First-principles data

r²SCAN on r²SCAN+rVV10 geometries predicts that a surface O atom (bonded to 3 Ti; 0.9 Å below the surface's top heavy atom; one of 9 alike) of pristine anatase TiO₂(001) (remark: the real surface's full reconstruction is left out) has a Bader atomic charge q(O) in the electronic ground state of -1.18 e and a Bader charge on O in the core-hole state, including the charge of the hole of -0.76 e.
DFT (r2SCAN) gives an additional O atom in a-Ta₅₀Si₂₀N₃₀ (in one cell, at the highest saddle of the easiest endless path, with nearby atoms Si 1.75, Ta 2.05, Ta 2.19, Ta 2.21 Å away) (remark: a learned potential made the glass) an O Bader charge of -1.48 e, an approximate partial molar volume of oxygen (per atom) of 6.5 Å3 and a largest displacement of any host atom (here Si) of 0.37 Å.
DFT (r2SCAN) predicts that an O atom (bonded to 2 Hf at 2.11 to 2.36 Å and 3 Ti at 2.12 to 2.38 Å; 1.4 Å outside the electrode's outer plane) in a stack of TiN(111)/m-HfO₂(001)/TiN(111) stack (remark: one small model of the interface) has a net atomic charge of O from Bader analysis of the ground state of -1.48 e.
r²SCAN on r²SCAN+rVV10 geometries gives an O atom (in C5O5W; bonded to C; O-C 1.15 Å; one of 3 alike) of reacted W(CO)6 (split into C5O5W (on Si) and CO (on Si)) on adsorbate-free Si(100) with buckled Si-Si dimers in a p(2×2) arrangement (surface concentration Γ = 0.85 nm⁻²) (remark: other products may be lower) a Bader atomic charge q(O) in the electronic ground state of -1.17 e, a Bader charge on O in the core-hole state, including the charge of the hole of -0.72 e, an increase in the adsorbate's Bader electron population with the core hole (an overestimate of the charge transfer) of 0.29 and a difference between the highest and lowest initial-state O 1s shifts of like atoms of 0.35 eV.
r²SCAN on r²SCAN+rVV10 geometries predicts that an O atom (in C6H15O3Si; bonded to C and Si; accepting an H bond from O; one of 2 alike) of the adsorbed product of the step O-H* + Si(OEt)4 → O-Si(OEt)3* + EtOH on am-InGaZnO₄ with a surface OH concentration of 6.9 per nm² (surface concentration Γ = 0.86 nm⁻²) (remark: one small patch, and a learned potential made the glass; the surface is metastable, as it has a lower form; the product may have lower forms) has a Bader atomic charge q(O) in the electronic ground state of -1.38 e, a Bader charge on O in the core-hole state, including the charge of the hole of -0.78 e, an increase in the adsorbate's Bader electron population with the core hole (an overestimate of the charge transfer) of 0.12 and a difference between the highest and lowest initial-state O 1s shifts of like atoms of 0.11 eV.
r²SCAN on r²SCAN+rVV10 geometries gives an O atom (in C5H7O2; bonded to C, and to Ru of the surface; O-C 1.25 Å, O-surface Ru 2.13 Å) of the adsorbed product of the step Cu(acac)2 → Cu(acac)* + acac* on pristine ruthenium (0001) substrate (surface concentration Γ = 0.99 nm⁻²) (remark: the product may have lower forms) a Bader atomic charge q(O) in the electronic ground state of -1.16 e, a Bader charge on O in the core-hole state, including the charge of the hole of -0.76 e and an increase in the adsorbate's Bader electron population with the core hole (an overestimate of the charge transfer) of 0.81.
DFT (r2SCAN) gives Ti in an interstitial position in baddeleyite-type HfO₂ (charge +4, atom: O with 1 Ti at 1.83 Å and 3 Hf at 2.22 to 2.26 Å, 1.8 Å from the defect) a ground-state q_Bader(O) of -1.23 e and an O Bader charge variation ΔQ with respect to the perfect lattice of 0.06 e.
r²SCAN on r²SCAN+rVV10 geometries gives a surface O atom (bonded to H and Zn, and to W of the adsorbate; 0.8 Å above the adsorbate-free surface's top heavy atom) beside the adsorbed product of the step O-H* + WF6 → O-WF5* + HF on hydroxylated wurtzite ZnO(0001) (5.6 bridging OH/nm²) (surface concentration Γ = 0.92 nm⁻²) (remark: the slab has an unscreened polarization field; the product may have lower forms; less sure, as electrons probably drifted into a level that the hole pulls down) a Bader charge on O in the core-hole state, including the charge of the hole of -0.80 e.
r²SCAN on r²SCAN+rVV10 geometries predicts that a surface O atom (bonded to Si, and to Zr of the adsorbate; 0.3 Å below the adsorbate-free surface's top heavy atom) beside the adsorbed product of the step O-Zr(NMe2)3* → O-ZrH(NMe2)2* + MeN=CH2 (earlier: Zr(NMe2)4 binds at O-H and loses NMe2 as HNMe2) on OH-terminated α-cristobalite SiO₂(101) bearing 4.9 single Si–OH groups per square nanometer (surface concentration Γ = 0.61 nm⁻²) (remark: the product may have lower forms) has a Bader atomic charge q(O) in the electronic ground state of -1.49 e and a Bader charge on O in the core-hole state, including the charge of the hole of -0.85 e.
DFT (r2SCAN) gives an O atom (bonded to 1 Si at 1.62 Å and 2 Pt at 2.15 to 2.23 Å; 1.7 Å into the amorphous SiO2 from the electrode's outer plane) in a stack of amorphous SiO₂ sandwiched between two Pt(111) electrodes (remark: one small model of the interface; the stack has a lower, rebuilt form) a net atomic charge of O from Bader analysis of the ground state of -1.33 e and a core-hole-induced increase in on-site electron occupation for bands within about 1 eV of EF of -0.04.
r²SCAN on r²SCAN+rVV10 geometries gives an O atom (in CO; bonded to C, and to Mo of the surface) of reacted COS (split into CO (on Mo) and S (on Mo)) on pristine molybdenum (110) substrate (surface concentration Γ = 0.89 nm⁻²) (remark: other products may be lower) a Bader atomic charge q(O) in the electronic ground state of -1.18 e, a Bader charge on O in the core-hole state, including the charge of the hole of -0.78 e and an increase in the adsorbate's Bader electron population with the core hole (an overestimate of the charge transfer) of 0.91.
r²SCAN on r²SCAN+rVV10 geometries gives an O atom (in C4H9O; bonded to C, and to Si of the surface) of reacted butanal (turned into C4H9O (with H from the slab, on Si)) on H-terminated Si₀.₅Ge₀.₅(100)-(2×1) (one H per dimer atom) (surface concentration Γ = 0.82 nm⁻²) (remark: one random arrangement of the alloy; other products may be lower) a Bader atomic charge q(O) in the electronic ground state of -1.39 e, a Bader charge on O in the core-hole state, including the charge of the hole of -0.81 e and an increase in the adsorbate's Bader electron population with the core hole (an overestimate of the charge transfer) of 0.22.
DFT (r2SCAN) gives a pair made of substitutional Sn on the In site and F in an interstitial position in bixbyite In₂O₃ (Ia3̄, no. 206) (net charge 0, on the indium lattice site with 6 In–O bonds of 2.18 Å) a Bader atomic charge at a single O site (distance to defect centre: 0.8 Å) of -1.28 e, a Bader atomic charge at a single In site (distance to defect centre: 2.0 Å) of 1.98 e, a Bader atomic charge at a single O site (distance to defect centre: 2.3 Å) of -1.29 e, a Bader atomic charge at a single In site (distance to defect centre: 2.4 Å) of 1.99 e, an avg. Bader charge (2 O sites, 2.7 Å from defect center) of -1.29 e and a Bader atomic charge at a single O site (distance to defect centre: 2.8 Å) of -1.27 e.
DFT (r2SCAN) predicts that F on O's site in α-quartz GeO2 (P3121) (charge -1) has an avg. Bader charge (2 O sites, 3.1 Å from defect center) of -1.25 e, a Bader atomic charge at a single Ge site (distance to defect centre: 3.1 Å) of 2.50 e, an avg. Bader charge (2 O sites, 3.2 Å from defect center) of -1.25 e, an avg. Bader charge (2 O sites, 3.4 Å from defect center) of -1.25 e, a Bader atomic charge at a single O site (distance to defect centre: 3.5 Å) of -1.27 e and a Bader atomic charge at a single Ge site (distance to defect centre: 3.5 Å) of 2.52 e.
r²SCAN on r²SCAN+rVV10 geometries predicts that an O atom (bonded to H and P; one of 2 alike) of gaseous butylphosphonic acid (BuPO3H2) (free molecule) has a Bader atomic charge q(O) in the electronic ground state of -1.41 e and a Bader charge on O in the core-hole state, including the charge of the hole of -0.85 e.
r²SCAN on r²SCAN+rVV10 geometries gives a surface O atom (bonded to 2 Al, and to Al of the adsorbate; level with the adsorbate-free surface's top heavy atom; one of 2 alike) beside the adsorbed product of the step O-H* + O-AlMeCl* → (O)2AlCl* + CH4 (earlier: AlMe2Cl monomer binds at O-H and loses Me as CH4) on hydroxylated α-Al₂O₃(0001) slab carrying 15.3 bridging OH groups per square nanometer of surface (surface concentration Γ = 0.73 nm⁻²) (remark: the product may have lower forms) a Bader atomic charge q(O) in the electronic ground state of -1.65 e, a Bader charge on O in the core-hole state, including the charge of the hole of -0.92 e and a difference between the highest and lowest initial-state O 1s shifts of like atoms of 0.10 eV.